DFT results

According to DFT-HSE06, a neutral Mo-site vacancy (V_Mo) in Chevrel-phase BiMo₆Se₈ (30-atom supercell, elemental reference states) (remark: doubtful: it includes the strain energy of another functional's geometry) has a defect formation energy of 2.17 eV.

According to PET-OMat-S (machine-learned potential), the (11-20) surface of SrSiV2O8 [P-3] (7.9 Å film) has a surface energy per unit area of 1.98 J/m^2.

At the DFT-PBEsol level, the (010) face of Pt₅Co [Cmmm] (d_slab = 5.8 Å) shows an average DOS within approximately ±0.2 eV of the Fermi level of 1.450 states/eV per atom and a maximum site-projected spin moment of 2.123 μ_B.

According to DFT-PBEsol, a neutral Ga-site vacancy (V_Ga) (next to 6 Ag, 5 Ga and 1 Zn) in Ga₅ZnAg₆ [C2/m] (36-atom supercell, elemental reference states) has a defect formation energy of 0.48 eV.

According to HSE12s, the (010) face of VK₂Cl₃F [Immm] (d_slab = 12.2 Å) (remark: not the ground state) has an electron affinity (EA) of 1.28 eV.

According to DFT-r2SCAN, Cu-site Ag (Ag_Cu) in Cu₃Co₂Ti₃ [P6̄2m] (1 of 9 replaced) has an average DOS within approximately ±0.4 eV of the Fermi level of 0.621 states/eV per atom.

According to MS-B86bl, niobium dicarbide (NbC₂) [P6₃/mmc] has a ΔHf of 0.76 eV per atom.

According to DFT (LDA), Al₃NiSr₃Ge₂ [P6̄2m] has an average DOS within approximately ±0.4 eV of the Fermi level of 0.477 states/eV per atom.

At the DFT-r2SCAN level, RhMg₂Sr [R3m] shows an average DOS within approximately ±0.4 eV of the Fermi level of 0.469 states/eV per atom.

According to PET-OMat-S+D3(BJ) (machine-learned potential), Na2PtI6 [R-3] has a Voigt–Reuss–Hill shear modulus of 8.59 GPa, an E_Hill of 22.15 GPa, a second-order elastic constant C11 of 31.91 GPa, a second-order elastic constant C12 of 13.25 GPa, a second-order elastic constant C13 of 11.82 GPa and a second-order elastic constant C33 of 22.81 GPa.

At the DFT-r2SCAN level, the (010) face of GaZnBa [Pnma] (d_slab = 9.7 Å) shows an avg. NN distance rNN of 2.784 angstrom, a z_max − z_min of the slab's atomic positions of 8.964 angstrom and a min. internuclear distance of 2.481 angstrom.

At the DFT-PBEsol level, the (001) face of NiInO₃ [Pnma] (d_slab = 5.1 Å) shows an electron affinity (EA) of 5.54 eV.